crystal; case; method; remark; result
AB-type Rh-on-Rh(211) thermal ALD (A = Rh(acac)3, B = Al(CH₃)₃); doses: 10 Pa for 2 s then 100 Pa for 10 s, with 5 s purges, acac: acetylacetonate; a mean-field microkinetic model on optB88-vdW//rev-vdW-DF2 (worse than guessing on published processes); "this model missed its lab check; every site acts as a step edge in the model; the model has no sink for the precursor's carbon, so any that stays limits growth; saturation is unsure, as dense layers rebuild the surface; no growth of Rh, with solid C favoured; that may be false, as this functional puts deposition too far uphill; not yet steady"; net Rh growth per cycle (400 °C) 0.00 atoms/nm²
RhSi deposition by thermal ALD on (011)-oriented, silicon-terminated RhSi (isostructural with MnP, b < a < c) exposed to cyclopentadienylbis(ethene)rhodium and then SiH₂Cl₂ in each cycle; doses: 10 Pa for 2 s then 100 Pa for 10 s, with 5 s purges; a mean-field microkinetic model on optB88-vdW//rev-vdW-DF2 (worse than guessing on published processes); "this model missed its lab check; the model has no sink for the precursor's carbon, so any that stays limits growth; some by-products' volatility is assumed; no growth of RhSi, with solid SiC favoured; that may be false, as this functional puts deposition too far uphill"; "net Rh growth per cycle (100 °C) 0.00 atoms/nm²; net Si growth per cycle (100 °C) 0.00 atoms/nm²; net Rh growth per cycle (200 °C) 0.00 atoms/nm²; net Si growth per cycle (200 °C) 0.00 atoms/nm²"